Calculated properties

Within DFT-r2SCAN, MoRh (P2/m) (with the lattice vectors of NbRh) is found to have a lowest optical phonon frequency at Γ (imaginary shown as negative) of 90.43 cm-1.
TlZnInI2Br4 (C2) was studied in PET-OMAD-S+D3(BJ) (machine-learned potential), where its lowest optical phonon frequency at Γ (imaginary shown as negative) equals 24.70 cm-1.
Within DFT-PBEsol, ordered YP₀.₇₅Sb₀.₂₅ (Cmmm) is found to have a lowest optical phonon frequency at Γ (imaginary shown as negative) of 95.70 cm-1.
ScGaSb2Te6 (R3m) was studied in r²SCAN+rVV10, where its lowest optical phonon frequency at Γ (imaginary shown as negative) equals -42.84 cm-1.
AlAs₆In₆P (R3m) was studied in PET-MAD-S 1.6 (machine-learned potential), where its lowest optical phonon frequency at Γ (imaginary shown as negative) equals 25.68 cm-1, its Tr(κL)/3 at 300 K equals 15.15 W/m·K, its κL perpendicular to c at 300 K equals 16.50 W/m·K, its c-axis κ_lat at 300 K equals 12.46 W/m·K and its κl,avg (300 K, no isotope scattering) equals 15.17 W/m·K.
Within PET-OMat-S (machine-learned potential), BLi (P6₃/mmc) (with the lattice vectors of IrB) is found to have a lowest optical phonon frequency at Γ (imaginary shown as negative) of -409.0 cm-1.
CaCu₂Zn₃ (P6/mmm) was studied in PET-OMAD-S (machine-learned potential), where its lowest optical phonon frequency at Γ (imaginary shown as negative) equals 96.58 cm-1.
Within DFT-PBEsol, Br₅ClRb₂Ru (I4mm) (with the lattice vectors of Cs₂RuClBr₅) is found to have a lowest optical phonon frequency at Γ (imaginary shown as negative) of 17.48 cm-1.
S₄TaZr (Cm) was studied in r²SCAN+D3(BJ), where its lowest optical phonon frequency at Γ (imaginary shown as negative) equals 70.56 cm-1.
LaOsSi₃ (I4mm) (-2% equibiaxial strain in (001)) was studied in PET-OMat-S (machine-learned potential), where its lowest optical phonon frequency at Γ (imaginary shown as negative) equals 116.8 cm-1.
Within DFT-r2SCAN, GeKMg₃P₄Rb (P2) is found to have a lowest optical phonon frequency at Γ (imaginary shown as negative) of 54.79 cm-1.
graphite (C) (P6₃/mmc) (+2.4% shear deformation between [112̄0] and [0001]) was studied in r²SCAN+rVV10, where its lowest optical phonon frequency at Γ (imaginary shown as negative) equals 47.07 cm-1.
Within DFT-r2SCAN, GaO₄Rb₂Sc (P2/m) (with the lattice vectors of K₂GaScO₄) is found to have a lowest optical phonon frequency at Γ (imaginary shown as negative) of 107.0 cm-1, an average high-frequency dielectric constant of 3.809 and a long-wavelength refractive index n∞ averaged over polarisation directions of 1.952.
Within DFT-HSE06, CuHfIr (Cmcm) (+1.6% biaxial (010) strain at constant perpendicular cell length) is found to have a lowest optical phonon frequency at Γ (imaginary shown as negative) of 80.52 cm-1.
Within DFT-r2SCAN, BaLa₂Mg₃ (P4/mmm) (ε_[110] = -1.5%, uniaxial) is found to have a lowest optical phonon frequency at Γ (imaginary shown as negative) of 57.23 cm-1.
AsB₄P₂Sb (P3m1) was studied in GFN1-xTB (tight binding), where its lowest optical phonon frequency at Γ (imaginary shown as negative) equals 80.40 cm-1.
full-Heusler Co₂MnSi was studied in DFT (LDA), where its lowest optical phonon frequency at Γ (imaginary shown as negative) equals 270.3 cm-1.
Al₅Cu₄Ir (P4/m) was studied in DFT-PBEsol, where its lowest optical phonon frequency at Γ (imaginary shown as negative) equals 93.31 cm-1, its phonon-limited basal-plane resistivity at 300 K equals 16.09 μΩ-cm, its phonon-limited resistivity along the c axis at 300 K equals 14.64 μΩ-cm, its electron-phonon coupling parameter equals 0.458 and its conduction-electron mean free path at 300 K equals 10.72 nm.
Within DFT-r2SCAN, C₄CrNb₃ (Pm3̄m) (+2% biaxial (001) strain at constant perpendicular cell length) is found to have a lowest optical phonon frequency at Γ (imaginary shown as negative) of 175.4 cm-1.
B₂NiTi₂ (Cmmm) was studied in SevenNet-0 (machine-learned potential), where its lowest optical phonon frequency at Γ (imaginary shown as negative) equals 167.9 cm-1.
Al₇As₂P₅ (R3m) was studied in PET-OMat-S (machine-learned potential), where its lowest optical phonon frequency at Γ (imaginary shown as negative) equals 49.27 cm-1, its Tr(κL)/3 at 300 K equals 41.43 W/m·K, its κL perpendicular to c at 300 K equals 49.75 W/m·K, its c-axis κ_lat at 300 K equals 24.78 W/m·K and its κl,avg (300 K, no isotope scattering) equals 41.43 W/m·K.
BaNiSn₃ (I4mm) (-1% equibiaxial strain in (001)) was studied in PET-OMAD-S (machine-learned potential), where its lowest optical phonon frequency at Γ (imaginary shown as negative) equals 73.18 cm-1.
BaZrO3 (I4/mcm) (-1.5% biaxial strain in the (001) plane) was studied in DFT-r2SCAN, where its lowest optical phonon frequency at Γ (imaginary shown as negative) equals 76.48 cm-1, its average high-frequency dielectric constant equals 4.496, its long-wavelength refractive index n∞ averaged over polarisation directions equals 2.120 and its extraordinary minus ordinary refractive index equals 0.002. In experiments on unstrained BaZrO3 (Pm-3m), the electronic permittivity is 4.
In3PAs2 (Pmm2) was studied in DFT-PBEsol, where its lowest optical phonon frequency at Γ (imaginary shown as negative) equals 40.09 cm-1, its Tr(κL)/3 at 300 K equals 24.41 W/m·K and its κl,avg (300 K, no isotope scattering) equals 24.45 W/m·K.